First-principles data

2H-WS2 in P63/mmc, Cl on S's site next to N on S's site, 2H polytype, at the measured lattice, charge 0, C3v symmetry, local vibrational mode: the 2nd highest of 3 | RPBE | harmonic frequency ω 562 cm^-1
the aqueous oxidation of the Si-H bond of SiF3-H by HO2⁻, 3 further explicit waters, etchant at 1 mol/L, multistep oxidation | PBE0-D3(BJ)/SMD//B3LYP-D4 (remark: this method missed its lab check; the change with temperature is unreliable) | log10 of the Eyring rate constant per bond (s⁻¹) at 80 °C and 1 M etchant 3.5
Ag at the Σ17 (410)[001] symmetric tilt grain boundary in fcc Cu, substitutional (Cu replaced), solute loading 1.26 atoms per nm² | r²SCAN + Landauer transport (remark: this method missed its lab check on pure metals' clean boundaries; may not be converged) | increase in resistance-area product over the clean boundary 0.009 fΩ m² | resistance-area product 0.138 fΩ m² | average reflection probability R 13.6 % | G/A (Landauer) 0.9813 ×10¹⁵ S/m²
Si, Ge–vacancy pair (Ge_Si–Va_Si), charge +1, spin 1/2, about Cs symmetry, nucleus: Si with 4 Si at 2.35 to 2.36 Å, 3.84 Å from the atom with the most spin, mean of 2 alike | HSE06 (remark: sensitive to the k-mesh; the isotropic part lacks core polarization) | weakest principal silicon-29 hyperfine coupling -21.9 MHz | ²⁹Si principal hyperfine coupling constant (intermediate in magnitude) -22.8 MHz | largest-magnitude principal value of the ²⁹Si hyperfine tensor -36.4 MHz
O_N in the TaN(001)/a-SiO2/TaN(001) stack with 4.0 excess O per nm², located in the electrode at a distance of 3.5 Å from interface #2, CN = 6 (Ta), areal concentration 8.0×10¹³ cm⁻² | LAK (remark: one site in one model; the defect moves or rebonds away from this site; only its sign was checked against measurements) | ΔSBH for electrons (positive = increase in effective work function) -0.03 eV
bare Ru(0001), reaction Ru(EtCp)(dmpd) → C14H19Ru* + H* (by C-H scission; Ru(EtCp)(dmpd) = (2,4-dimethylpentadienyl)(ethylcyclopentadienyl)ruthenium) at a full inhibitor layer of 3-hexyne (bound by hexyne → C6H9* + ½ H2; 3.2 per nm²), less one molecule per cell,, 1.57 nm² cell, gas at 10 Pa | transition-state theory on rev-vdW-DF2//r²SCAN+rVV10 (remark: not checked against measurements; an unconfirmed saddle; with estimated vibrations) | Arrhenius Ea of the reaction from the adsorbed state at 250 °C 1.24 eV | log10 of the rate constant from the adsorbed state in s⁻¹ at 250 °C 2.1 | base-10 logarithm of the reverse rate coefficient in s⁻¹ at 250 °C 8.5 | log10 of the reactive sticking probability at 250 °C -12.7
hydroxylated monoclinic ZrO2(-111) surface (4.5 bridging OH/nm²), surface Zr atom (bonded to 6 O, and to O of the adsorbate; 1.3 Å below the adsorbate-free surface's top heavy atom) beside the adsorbed product of the step O-HfCl3* + H2O → O-HfCl2(OH)* + HCl (earlier: HfCl4 binds at O-H and loses Cl as HCl), adsorbed at a surface density of 0.75 × 10¹⁴ per cm² | r²SCAN ΔSCF on r²SCAN+rVV10 geometries (remark: its lab check passed, but had no case like this; the product may have lower forms; less sure for a transition metal in a compound) | XPS chemical shift of Zr 3d5/2 from the substrate component 0.09 eV | Zr 3d5/2 initial-state shift vs. the substrate line -0.01 eV | Zr 3d5/2 core-level shift from the substrate line (final-state part only) 0.10 eV
bixbyite In2O3 in Ia-3, substitutional Fe impurity at the In site, charge +1, spin 2, on the In site with 6 O at a mean 2.19 Å, about C2 symmetry, nucleus: O with 1 Fe at 2.03 Å and 3 In at 2.17 to 2.24 Å, 2.03 Å from the atom with the most spin, mean of 2 alike | DD-PBE0 on HSE06 geometries | isotropic ¹⁷O hyperfine constant A_iso -4.39 MHz | electron–nuclear dipolar coupling constant T for ¹⁷O (A∥ = A_iso + 2T) 0.69 MHz | ¹⁷O quadrupolar coupling constant CQ -2.84 MHz | spin density integrated over the atom's Voronoi cell -0.012 electrons
gas-phase dissociative ionization e⁻ + AuMe(PH3) → AuMe + PH3⁺ + 2 e⁻ | CCSD(T)//ωB97X-D3(BJ) (remark: not checked against measurements) | thermochemical onset at 0 K 11.22 eV
β-Si3N4(10-10) after N → 3 F substitution at 1.5 sites/nm² on the clean surface, cell area 1.32 nm² | RPBE//r²SCAN+rVV10 (remark: a rebuilt layer, which a real surface needn't reach) | modification-induced vacuum level shift, measured against the potential deep inside the slab 0.40 eV
zircon-type HfSiO4, substitutional Ti impurity at the Si site | DD-RSH-CAM | distance between Ti and its nearest neighbor O in the +2 charge state 1.75 Å | displacement of Ti from the lattice site in charge state +2 1.02 Å | distance between Ti and its nearest neighbor O in the 0 charge state 1.76 Å | displacement of Ti from the lattice site in charge state 0 0.00 Å | distance between Ti and its nearest neighbor O in the -1 charge state 1.85 Å | displacement of Ti from the lattice site in charge state -1 0.00 Å
gas-phase SnCl(NH2)3 fragmentation yielding SnCl(NH2)2 and NH2 | r²SCAN-D4//ωB97X-D3(BJ) (remark: not checked against measurements) | D_0 2.77 eV